DFT results

At the rVV10 level, Nb2ReS6 (space group Cm) shows a volume of 19.1 Å³/atom.
According to DFT (r2SCAN), Cr₂Mn₃Al (space group P4/mmm) (at 7.5 GPa) has a volume of 10.9 Å³/atom.